DFT results

formula  system  functional  remark  reaction threshold energy from thermochemistry at 0 K [eV]
fragmentation of gaseous BH2(CF3) into BH2 and CF3⁻ upon electron capture  -  r²SCAN-D4//ωB97X-D3(BJ)  not checked against measurements  2.57
gas-phase ion-pair dissociation e⁻ + CoBr(CO) → Co(CO)⁺ + Br⁻ + e⁻  -  PBE0-D3(BJ)//ωB97X-D3(BJ)  not checked against measurements  7.73
gas-phase dissociative electron attachment e⁻ + SiEt(NMe2) → SiEt + NMe2⁻  -  CCSD(T)//ωB97X-D3(BJ)  not checked against measurements  3.55
gas-phase dissociative ionization e⁻ + Si(GeH3)(OMe)3 → Si(GeH3)(OMe)2⁺ + OCH3 + 2 e⁻  -  r²SCAN-D4//ωB97X-D3(BJ)  not checked against measurements  10.82
fragmentation of gaseous TeH(NCO) into TeH and NCO⁻ upon electron capture  -  r²SCAN-D4//ωB97X-D3(BJ)  not checked against measurements  -1.04
gas-phase dissociative ionization e⁻ + TiCl3(NMe2) → TiCl2(NMe2)⁺ + Cl + 2 e⁻  -  PBE0-D3(BJ)//ωB97X-D3(BJ)  not checked against measurements  11.68
dissociative electron ionisation of isolated Ir(SiH3)(CO)4 (products: Ir(SiH3)(CO)3, CO⁺, 2 e⁻)  -  ωB97M-V//ωB97X-D3(BJ)  not checked against measurements  15.32
the gas-phase dissociative electron attachment e⁻ + CoF4 → CoF3 + F⁻  -  B2GP-PLYP-D3(BJ)//ωB97X-D3(BJ)  not checked against measurements  -1.62
the gas-phase dissociative electron attachment e⁻ + AsO(OH)2 → As(OH)2⁻ + O  -  ωB97M-V//ωB97X-D3(BJ)  not checked against measurements  2.74
gas-phase dissociative electron attachment e⁻ + SiH3(NEtMe) → SiH2(NEtMe) + H⁻  -  CCSD(T)//ωB97X-D3(BJ)  not checked against measurements  3.06
the gas-phase dissociative ionization e⁻ + GeF3(NH2) → GeF3⁺ + NH2 + 2 e⁻  -  ωB97M-V//ωB97X-D3(BJ)  not checked against measurements  13.94
gas-phase dissociative electron attachment e⁻ + TaCl3(OtBu) → TaCl2(OtBu)⁻ + Cl  -  B2GP-PLYP-D3(BJ)//ωB97X-D3(BJ)  not checked against measurements  3.59
CF2⁻ formation from gaseous CH2FCF2 by electron-induced dipolar dissociation with loss of CH2F⁺  parent molecule: 1,1,2-trifluoroethyl radical  r²SCAN-D4//ωB97X-D3(BJ)  not checked against measurements  11.39
the gas-phase dissociative electron attachment e⁻ + RuBr4 → RuBr3⁻ + Br  -  PBE0-D3(BJ)//ωB97X-D3(BJ)  not checked against measurements  -1.60
the gas-phase dissociative ionization e⁻ + HfCpF → HfCp + F⁺ + 2 e⁻  -  B2GP-PLYP-D3(BJ)//ωB97X-D3(BJ)  not checked against measurements; spin-contaminated  24.32
the gas-phase ion-pair formation e⁻ + MoCpH(CO)3 → MoCp(CO)3⁺ + H⁻ + e⁻  -  ωB97M-V//ωB97X-D3(BJ)  not checked against measurements; far from the other functionals  9.22
the gas-phase dissociative ionization e⁻ + CrO2Cl(NH2) → CrO2(NH2)⁺ + Cl + 2 e⁻  -  B2GP-PLYP-D3(BJ)//ωB97X-D3(BJ)  not checked against measurements  12.54
gas-phase dissociative electron attachment e⁻ + Ir(hfac)(C2H4)2 → Ir(C2H4)2⁻ + hfac  hfac: hexafluoroacetylacetonato  B2GP-PLYP-D3(BJ)//ωB97X-D3(BJ)  not checked against measurements  3.46
electron-impact dissociative attachment of MoO2ClBr gas forming MoOClBr and O⁻  -  CCSD(T)//ωB97X-D3(BJ)  not checked against measurements; some of this molecule's thresholds have a large triples correction  4.76
dissociative electron ionisation of isolated GaH(OH)2 (products: GaH(OH), OH⁺, 2 e⁻)  -  ωB97M-V//ωB97X-D3(BJ)  not checked against measurements  17.41
gas-phase ion-pair formation e⁻ + Mo(C2Me2)(CO)4 → Mo(C2Me2)(CO)3⁻ + CO⁺ + e⁻  C2Me2: 2-butyne  ωB97M-V//ωB97X-D3(BJ)  not checked against measurements  14.13
gas-phase dissociative electron attachment e⁻ + Zn(OH)(acac) → Zn(OH)⁻ + acac  acac: acetylacetonato  r²SCAN-D4//ωB97X-D3(BJ)  not checked against measurements  2.54
the gas-phase dissociative ionization e⁻ + GaMe2(OH) → GaMe(OH) + CH3⁺ + 2 e⁻  -  PBE0-D3(BJ)//ωB97X-D3(BJ)  not checked against measurements  13.06
gas-phase ion-pair dissociation e⁻ + C2F3Br → C2F3⁺ + Br⁻ + e⁻  parent molecule: bromotrifluoroethylene  r²SCAN-D4//ωB97X-D3(BJ)  not checked against measurements; a ground state's spin is unsure  9.79